Calculated properties

1. Hf<sub>5</sub>TiRh<sub>4</sub> [No. 123]: r2SCAN+SOC N(E) within ~0.2 eV of E<sub>F</sub> 0.782 states/eV per atom
2. Co<sub>3</sub>Pt [No. 139]: DFT-r2SCAN N(E) within ~0.2 eV of E<sub>F</sub> 0.902 states/eV per atom, spin polarization P close to the Fermi level -67.14 %, maximum spin magnetic moment on a single atom 2.001 μ_B
3. Mg<sub>3</sub>RhCu<sub>2</sub>(110) slab [No. 123], 8.9 Å thick film: HISS (remark: doubtful) N(E) within ~0.2 eV of E<sub>F</sub> 0.501 states/eV per atom
4. VRh<sub>8</sub>(100) slab [No. 139], 8.0 Å thick film: r2SCAN+SOC N(E) within ~0.2 eV of E<sub>F</sub> 1.139 states/eV per atom
5. La2AgCu [Pmn21], (100) surface, 4.7 Å film: HISS+SOC N(E) within ~0.2 eV of E<sub>F</sub> 0.857 states/eV per atom
6. Y<sub>4</sub>SeS<sub>2</sub>(10-11) slab [No. 166], 13.3 Å thick film: BEEF-vdW N(E) within ~0.2 eV of E<sub>F</sub> 0.706 states/eV per atom
7. Mg<sub>4</sub>In<sub>2</sub>N(110) slab [No. 141], 6.2 Å thick film: DFT-PBEsol N(E) within ~0.2 eV of E<sub>F</sub> 0.493 states/eV per atom
8. Pd5AgZn4 [P4/mmm], (101) surface, 11.4 Å film: AM05 N(E) within ~0.2 eV of E<sub>F</sub> 0.294 states/eV per atom